Calculated properties

Calculations on KNa3Al4Si4O16 (P63) with r²SCAN (remark: has imaginary modes; without LO-TO splitting) yield a highest optical phonon frequency at Γ of 1120 cm⁻¹. With r²SCAN, we obtain for manganese scandium indium sulfide (MnScInS3) (Cmcm) (remark: has imaginary modes; without LO-TO splitting) a highest optical phonon frequency at Γ of 357 cm⁻¹.